1. platinum gold boride (Pt2AuB2) (I4/mmm): r2SCAN meta-GGA Bader volume averaged over Pt sites 17.3 Å^3, Bader volume averaged over Au sites 18.5 Å^3, Bader volume averaged over B sites 5.5 Å^3
2. SrLa7 intermetallic (Immm): r2SCAN meta-GGA Bader volume averaged over Sr sites 27.9 Å^3, Bader volume averaged over La sites 42.6 Å^3
3. Sc3PtC (Pm-3m): r2SCAN meta-GGA Bader volume averaged over Sc sites 11.0 Å^3, Bader volume averaged over Pt sites 37.6 Å^3, Bader volume averaged over C sites 16.2 Å^3
4. radium gold indium oxide (Ra2AuInO4) (P4/mmm): r2SCAN meta-GGA Bader volume averaged over Ra sites 27.9 Å^3, Bader volume averaged over Au sites 31.1 Å^3, Bader volume averaged over In sites 11.0 Å^3, Bader volume averaged over O sites 13.7 Å^3
5. manganese titanium oxide (Mn5Ti3O16) (Cm): r2SCAN+U Bader volume averaged over Mn sites 6.8 Å^3, Bader volume averaged over Ti sites 6.8 Å^3, Bader volume averaged over O sites 12.4 Å^3
6. terbium indium sulfide (Tb3In5S12) (P2_1/m): r2SCAN meta-GGA Bader volume averaged over Tb sites 15.9 Å^3, Bader volume averaged over In sites 16.1 Å^3, Bader volume averaged over S sites 27.0 Å^3
7. C8H10FeO4 (P-1): r2SCAN+rVV10 Bader volume averaged over Fe sites 9.9 Å^3, Bader volume averaged over H sites 6.7 Å^3, Bader volume averaged over C sites 7.1 Å^3, Bader volume averaged over O sites 15.6 Å^3
8. NiPdCuSn intermetallic (F-43m): r2SCAN meta-GGA Bader volume averaged over Ni sites 12.7 Å^3, Bader volume averaged over Pd sites 16.5 Å^3, Bader volume averaged over Cu sites 11.8 Å^3, Bader volume averaged over Sn sites 16.0 Å^3
9. calcium chromium oxide (Ca2Cr2O7) (P-1): r2SCAN+U Bader volume averaged over Ca sites 11.9 Å^3, Bader volume averaged over Cr sites 7.3 Å^3, Bader volume averaged over O sites 14.7 Å^3
10. nickel rhodium fluoride (NiRhF6) (R-3): r2SCAN+U Bader volume averaged over Ni sites 8.6 Å^3, Bader volume averaged over Rh sites 10.4 Å^3, Bader volume averaged over F sites 12.7 Å^3
11. C15 Bi2K: r2SCAN+rVV10 Bader volume averaged over K sites 23.4 Å^3, Bader volume averaged over Bi sites 41.2 Å^3
12. AgCuAlF6 (C2/c): r2SCAN+U Bader volume averaged over Ag sites 20.3 Å^3, Bader volume averaged over Cu sites 9.1 Å^3, Bader volume averaged over Al sites 3.0 Å^3, Bader volume averaged over F sites 14.1 Å^3